Computed values

Crystal, Symmetry, System, Functional, Result
Sr16Ge7RuO32, P1, -, r²SCANh, E_form -2.67 eV per atom
Zr2CuSb3, P-4m2, (001) surface plane, "BEEF-vdW, on RPBE's structures", energy of adsorption E_ad of hydrogen at the BEEF-vdW level -0.05 eV
Li2CaGeO4, I-42m, (001) surface, "G0W0 from r²SCAN, with the vacuum from r²SCAN", E_vac − E_VBM at the G0W0 level 7.01 eV; electron affinity from one-shot GW -0.32 eV
MgGa2SnAs4, I-4, -, r²SCAN+rVV10, ρ 4.88 g/cm³; formation energy with respect to competing phases 20 meV/atom; atomisation energy per atom 3.35 eV per atom